## clean (0001) facet of Ru, reaction RuCpEt(CO)2 → Ru(C5H5)Et(CO)* + CO* (RuCpEt(CO)2 = dicarbonyl(cyclopentadienyl)(ethyl)ruthenium) at a full inhibitor layer of bis(dimethylamino)dimethylsilane (bound by SiMe2(NMe2)2 → SiC6H17N2* + ½ H2; 1.9 per nm²), less one molecule per cell,, 1.57 nm² of surface per supercell
rev-vdW-DF2//r²SCAN+rVV10 results
remark: not checked against measurements
reaction energy (from the separated reactants to the adsorbed products): -2.73 eV